Calculated properties

- amorphous Ga-Zn-O with Ga:Zn = 5:1, O atom (bonded to 2 Ga and 1 Zn at 1.78 to 2.32 Å), quenched sample no. 5, free of defects: LAK on r2SCAN geometries (remark: such values missed their lab check; a learned potential made the glass) ¹⁷O quadrupolar coupling constant C_Q 4.95 MHz
- pristine Si(001)(2×1), band of the rock of GeH2 bonded to Ge (mixed with the wag of H bonded to Ge and Si; rock of GeH2 bonded to two Ge; one mode per cell) at the reacting site after the step Ge2H6(g) → Ge2H5* + H* (at the two atoms of one dimer (bare Ge and bare Ge)), 2.4 nm² supercell: DFT (PBEsol) (remark: the product may have lower forms) harmonic vibrational wavenumber ν̃ 414 1/cm
- cadmium telluride, hafnium-on-cadmium substitution (HfCd), defect charge of +2: DFT (r2SCAN) ⟨q_Bader⟩ over 4 Te atoms at 2.8 Å from the defect centre -0.78 e, ⟨q_Bader⟩ over 11 Cd atoms at 4.7 Å from the defect centre 0.60 e
- hexagonal lanthana, tin-on-lanthanum substitution (SnLa), total spin moment of 0 μB in the +1 charge state and 1 μB in the 0 charge state, with a metastable structure in the 0 charge state: DFT (r2SCAN) (remark: one charge is never the lowest (negative U); this method missed its lab check) (0/+) CTL above the VBM 2.73 eV, (0/+) CTL below the CBM 1.49 eV
- SiH₃Cl* → SiH₂Cl* + H* on Cl-precovered, Si-terminated TaSi₂(101̄2) (9.2 Cl/nm²), 1.53 nm² surface supercell: harmonic transition-state theory on RPBE//rev-vdW-DF2 (remark: the surface itself rearranges; the layer rearranges into a lower form than its reference; the layer has a lower arrangement that the search missed; the barrier may be too high, as the path starts above the reactants' lowest state; counts from the reactant's rearranged layer; the top may be too high, as its layer is in a higher form than the reactant's; may include a further rebuilding of the surface; the layer is metastable; the reactant is unbound in this method, so this means little) decadic logarithm of the forward rate coefficient in s⁻¹ at 200 °C -15.1, decadic logarithm of the forward rate coefficient in s⁻¹ at 300 °C -10.5, decadic logarithm of the forward rate coefficient in s⁻¹ at 400 °C -7.3
- MgO₂Zn [Pmc2₁], boron-on-oxygen substitution (BO), ordered alloy, Wyckoff position 2a, neighbors: 2 Mg + 2 Zn, mean distance 1.98 Å: DFT (r2SCAN) Q_Bader(B), q = +5 2.41 e, Q_Bader(B), q = +3 2.38 e, Q_Bader(B), q = +2 1.60 e, Q_Bader(B), q = +1 1.30 e
- (001) facet of monoclinic-phase HfO₂, fluorinated to 7.6 bridging F per nm², surface Hf atom (bonded to 4 O and 2 F, and to N of the adsorbate; 1.0 Å below the adsorbate-free surface's top heavy atom) beside intact adsorbed pyridine, surface coverage 0.95 nm⁻²: r2SCAN+rVV10 (remark: one of several forms of this termination; the surface is metastable, as it has a lower form) shortest Hf-O bond distance 1.94 Å, largest bonded Hf–O distance 2.27 Å, shortest Hf-F bond distance 2.10 Å, largest bonded Hf–F distance 2.16 Å, Hf–N bond length to the adsorbate 2.36 Å
- InGaZnO4 (R3m) with La on 6.25% of the Zn sites (7.7×10²⁰ cm⁻³), crystal with Ga and Zn in separate layers, periodic array of neutral dopants, at the undoped r2SCAN lattice, no spin-orbit coupling: DFT (r2SCAN) (remark: the same calculation in HSE06 missed its lab check) computed band-gap change ΔE_g for jellium electron doping of the pure host to the same carrier concentration -0.001 eV, shift of the absorption edge to higher energy in the dopant-free host with the same number of extra electrons in jellium 1.007 eV, optical effective mass for the same electron doping modelled by a uniform neutralising background instead of dopants 0.390 m_e, bare plasma energy of the jellium-doped host at the same electron density 1.65 eV
- quartz (silica) [P3₂21], tin–phosphorus complex (SnSi–PSi), charge 0, C1 symmetry, atom: the defect's P, with 4 O as neighbours: DFT (r2SCAN) on-site IFC along the stiffest principal axis (rest of the lattice fixed) 75.4 eV/Å², on-site force constant along the intermediate principal axis (all other atoms fixed) 61.8 eV/Å², on-site force constant along the softest direction (all other atoms fixed) 59.1 eV/Å²
- Al₂O₃ on InGaZnO₄ (both amorphous), O vacancy with added 2 F (charge 0; 2.3 Å into the amorphous Al2O3 from the interface; nearest its centre are F at 1.0 Å, F at 1.3 Å and Al at 1.6 Å) in a stack: PBEsol on HSE06 geometries (remark: atoms' shifts narrowly missed their lab check; one small model of the interface) defect-induced initial-state O 1s core-level shift for one atom 3.4 Å from the defect center 0.18 eV, defect-induced initial-state O 1s core-level shift for one atom 3.5 Å from the defect center 0.08 eV, defect-induced initial-state Al 2p core-level shift for one atom 3.7 Å from the defect center -0.22 eV, defect-induced initial-state O 1s core-level shift for one atom 3.7 Å from the defect center -0.20 eV, defect-induced initial-state O 1s core-level shift for one atom 3.8 Å from the defect center -0.50 eV, defect-induced initial-state Ga 2p core-level shift for one atom 4.0 Å from the defect center 0.11 eV
- splitting of Sc(OH)F(H₂O)-OSc(OH)₂(H₂O) (Sc₂O₃ model cluster) at the Sc–O bond by H₂O₂ (its O–O bond remaining unbroken) under aqueous conditions, 3 extra explicit H2O, [etchant] = 1 M, incoming ligand coordinates to the metal first: PBE0-D3(BJ)/SMD//B3LYP-D4 (remark: this method missed its lab check; includes the metal's uptake of water; the metal may hold too few waters; forms with a further bridge, which can be much lower, were left out) ΔG of the reactant complex vs. separated reactants (25 °C) -60.3 kJ/mol, G(TS1) − G(separated reactants) for Sc–O formation at 25 °C -33.7 kJ/mol, relative free energy ΔG of IM1 at 25 °C (bond still intact, new ligand other than water at the metal centre, separated reactants taken as zero) -62.6 kJ/mol, relative free energy of the bond-intact second intermediate bearing a new non-aqua ligand on the metal (25 °C, sum of isolated reactants set to zero) -68.8 kJ/mol, free energy of the third transition state (Sc-O bond breaking) with respect to the isolated reactants at 25 °C -38.1 kJ/mol, Gibbs free energy of the product complex relative to the separated reactants at 25 °C -51.1 kJ/mol
- unfunctionalized AlN(101̄0), ordered monolayer of the phosphonic acid C12H24F3O3P (R-PO(OH)2 → RPO3H* + H*, R = 12,12,12-trifluorododecyl, H* on a surface anion), Γ = 2.59 molecules nm⁻², 2/cell: BEEF-vdW on rev-vdW-DF2 geometries (remark: this kind of calculation missed its lab check; such changes were mostly too negative; protons moved, so the layer isn't quite the equation's product) change in work function after coating, taken as the vacuum-level step with band bending neglected 1.64 eV
- Si₀.₅Ge₀.₅(100)-(2×1):Cl with one Cl per dimer atom, Ga atom (in C4H10Ga; bonded to 2 C, and to 2 Cl of the surface) of reacted GaEt3 (split into C4H10ClGa (with Cl from the slab, on Cl) and C2H5 (on Ge)), surface coverage 0.82 nm⁻²: r2SCAN+rVV10 (remark: one random arrangement of the alloy; other products may be lower) Ga-C bond distance 1.96 Å, shortest Ga–Cl bond length to the surface 2.28 Å, maximum Ga–Cl bond distance to the substrate 2.53 Å, z − z(top heavy atom of the adsorbate-free surface) 1.3 Å
- aqueous oxidation of the Si-C bond in SiF₃-CH₂SiH₃, a cluster model of SiC or SiCO, by H₂O₂ with F⁻, 3 extra explicit H2O, preassociated etchant at 1 mol/L, multistep oxidation: B3LYP-D4/C-PCM (remark: this method missed its lab check) Gibbs free energy at 25 °C of the upper point relative to the lower point (points taken from the ωB97M-V barrier) 101.5 kJ/mol
- HCOOH* dissociating to HCO* + OH* on Rh(111) carrying 1.3 preadsorbed (Cp) per square nanometre, 1.57 nm² surface supercell: RPBE//rev-vdW-DF2 E_a from the adsorbed reactant 0.69 eV, transition-state energy relative to the separately adsorbed products 0.41 eV
- amorphous In-Ga-O with In:Ga = 2:1, O atom (bonded to 3 Ga at 1.92 to 2.00 Å), quenched sample no. 6, free of defects: r2SCAN with semicore states (remark: such values missed their lab check; a learned potential made the glass; the sign means little, as η is near 1) ¹⁷O quadrupolar coupling constant C_Q -2.12 MHz
- Ge(111) surface with each topmost Ge atom bonded to one H atom, etch step (*Ge)SiH2F → *GeF + SiH2(g) (SiH2 leaving), 1.25 nm² supercell: HSE06-D3(BJ)//r2SCAN+rVV10 with a ωB97M-V cluster correction (remark: r2SCAN+rVV10 missed its lab check on desorption; other bonds change too) net energy change of the reaction ending in isolated products 3.63 eV
- polar orthorhombic ZrO₂ (space group 29) with cation-site Be at 3.12% and compensating O vacancies on 1.56% of the O sublattice, (111)-oriented film at 0% epitaxial strain, biaxial, one Zr₃₁BeO₆₃ special quasirandom structure, uniform switching in which polar layers become spacers and vice versa: DFT (r2SCAN) (remark: not checked against measurements) transition-state energy for polarization switching, relative to the initial polar state 25.3 meV per formula unit, energy difference between the reversed and initial states at fixed dopant positions -5.4 meV per formula unit, spontaneous polarisation along c, taken as half the switched charge 44.7 μC/cm²
- monoclinic ZrO2 [P21/c], Ti on Zr's site next to interstitial O, charge +1, spin 1/2, about C1 symmetry, nucleus: O with 3 Zr at 2.05 to 2.15 Å and 1 O at 2.36 Å, 2.36 Å from the atom with the most spin: hybrid DFT (HSE06) ¹⁷O A_iso -19.4 MHz, anisotropic part b of the ¹⁷O hyperfine interaction (A∥ = a_iso + 2b) -13.6 MHz, C_Q(¹⁷O) 0.92 MHz, η_EFG 0.31, spin density integrated over the atom's Voronoi cell 0.077 electrons, s-projected spin magnetization within the atom's PAW sphere 0.003 electrons
- gaseous Rh(C4H6), name: (butadiene)rhodium: binary-encounter-Bethe (BEB) theory on G0W0 levels//ωB97X-D3(BJ) (remark: not checked against measurements) total EI cross section (8 eV) 0.409 Å², total EI cross section (10 eV) 1.80 Å², total EI cross section (12 eV) 3.33 Å², total EI cross section (15 eV) 5.84 Å², total EI cross section (20 eV) 9.84 Å², total EI cross section (30 eV) 15.1 Å²
- an antiparallel bilayer of CaI2 in AbC AcB stacking, sites lettered from the bottom, anions in capitals: rev-vdW-DF2 (remark: not checked against measurements) VBM relative to the vacuum level above -6.776 eV, conduction band edge E_c relative to the vacuum level on the upper side -3.089 eV
- amorphous In-Zn-O with In:Zn = 2:1, O atom (bonded to 4 In; 2.74 Å from the defect) at an O vacancy (charge +2; the missing O was bonded to 3 In; nearest metals In at 2.3 Å, In at 2.7 Å, In at 2.8 Å, Zn at 2.9 Å and Zn at 3.0 Å): DFT (r2SCAN) (remark: such values missed their lab check; a learned potential made the glass; includes a lasting rearrangement of the glass; the sign means little, as η is near 1) ¹⁷O quadrupolar coupling constant C_Q -1.86 MHz, quadrupolar asymmetry 0.97
- clean Ta(110), surface Ta atom (bonded to 10 Ta, and to B and Cl of the adsorbate; 0.1 Å above the adsorbate-free surface's top heavy atom; one of 2 alike) beside the adsorbed product of the step BCl3 → BCl2* + Cl*, surface coverage 0.81 nm⁻²: RPBE ΔSCF on r2SCAN+rVV10 geometries (remark: its lab check passed, but had no case like this; the product may have lower forms) Ta 4f7/2 core-level binding energy (CLBE, Fermi-level reference, aligned to one measured peak) 22.10 eV, ΔE_B(Ta 4f7/2) relative to the substrate line 0.53 eV
- amorphous In-Zn-O with In:Zn = 1:1, In atom (bonded to 5 O; 3.34 Å from the defect) at an O vacancy (charge +2; the missing O was bonded to 3 In and 1 Zn; nearest metals Zn at 1.8 Å, In at 2.5 Å, In at 2.7 Å, In at 2.7 Å and Zn at 3.0 Å): DFT (r2SCAN) (remark: not checked against measurements; a learned potential made the glass; includes a lasting rearrangement of the glass; without the cell's charged background, about 0.2 eV higher per unit of positive charge; with the core hole its sign may differ) In 1s binding energy shift without final-state effects, relative to the In average in the defect-free film -0.54 eV, In 1s binding energy shift in the initial-state approximation, relative to the same atom without the defect -0.41 eV
- a-LaAlO₃, reaction Al-O + HF → Al-F + H-O of one molecule with one Al-O bond, at one 1.78 Å bond picked for a low transition state, with the attacked Al bonded to 4 O, and the leaving O to 3 Al and 1 La at angles of 91°, 92° and 175° to the bond, in the product: r2SCAN+rVV10 (remark: a learned potential made the glass; other bonds change too; the molecule falls apart with no barrier; the attacked bond doesn't fully break) interatomic distance from the attacked Al center to the leaving-group O 1.97 Å, r(Al_attacked–F_molecule) 1.81 Å, interatomic distance between the reacting molecule's F and the migrating H 1.92 Å, distance between the leaving-group oxygen and the transferring hydrogen 0.98 Å
- single Zn atom adsorbed on W(100): RPBE (remark: the same calculation in r2SCAN+rVV10 missed its lab check on barriers) surface migration energy by the hopping mechanism, easiest direction 0.576 eV, hopping diffusion barrier along the second easiest direction 0.612 eV
- Co atom inserted into amorphous La₂O₃, defect charge 0, energetically preferred site of each cell, arithmetic mean over cells: r2SCAN+rVV10 on r2SCAN geometries (remark: not checked against measurements; a learned potential made the glass; charge or spin leaves the guest in some cells; the glass settled further in some cells) solution energy relative to bulk Co 1.30 eV, solution energy (atomic Co reference) -3.59 eV
- O₃/fluorinated MgO(111), 13.1 nm⁻² bridging F, molecularly adsorbed at 1.09 per nm²: r2SCAN+rVV10 energy cost of deforming the surface to its adsorbed geometry 0.00 eV, adsorbate distortion energy 0.00 eV, interaction energy of the deformed adsorbate and surface -0.18 eV, dispersion component of the adsorption energy from the nonlocal correlation functional -0.11 eV, zero-point energy change upon adsorption (ΔZPE) 0.02 eV, highest harmonic vibrational frequency of the adsorbate 1241 1/cm
- 3C-silicon carbide [F4̄3m], sulfur interstitial migration, path: the lowest for long-range travel, charge 0: DFT (r2SCAN) (remark: depends on the cell's size; not checked against measurements) lowest principal value of the elastic dipole difference, saddle point minus orientation-averaged ground state (positive = expansive) -15.3 eV, ΔP_2 (ΔP_1 ≤ ΔP_2 ≤ ΔP_3), principal values of the saddle-point elastic dipole minus the orientation-averaged ground-state dipole, positive = expansive 8.3 eV, ΔP_max, largest principal elastic dipole of the transition state after subtracting the orientation-averaged ground-state dipole (positive for dilatation of the crystal) 10.1 eV
- N dangling bond (backed by two Si) near the interface of Si3N4 on GaN(1-100), 3.1 Å into the amorphous Si3N4 from interface 1, total charge 0, reaction: N• + H2 → N-H + H: DFT (r2SCAN) (remark: one path at one site in one model; not checked against measurements) energy of the initial state with respect to the neutral dangling bond plus free H₂ 0.84 eV, transition-state energy relative to the isolated neutral dangling bond and gas-phase H₂ 1.13 eV, E_FS − E(DB⁰) − E(H₂, gas) 0.29 eV, total-energy change from separated reactants to separated products 0.35 eV
- rutile GeO2 [P42/mnm], interstitial Cu: G0W0@r2SCAN + r2SCAN relaxation energies (remark: a lower state may be missing; less sure for a partly filled d or f shell; an unsure finite-size correction; the host's gap may be too narrow; a doubtful quasiparticle; not converged with the cell's size; not checked against measurements) (2+/3+) CTL above the VBM 0.27 eV
- fluorite calcium fluoride, sodium–lanthanum complex (NaCa–LaCa), charge 0, atom: F with 3 Ca at 2.40 Å and 1 La at 2.41 Å, 2.4 Å from the defect: HSE06 ΔSCF on r2SCAN geometries (remark: such values missed their lab check, which had only other elements) change in fluorine 1s binding energy from its perfect-crystal value 0.53 eV